Calculated properties

Formula, Symmetry, Functional, "Energy to lift an f electron into the empty bands, in the Hubbard-I limit [eV]"
SmN, "Fm-3m, #225", DFT (PBEsol), 5.2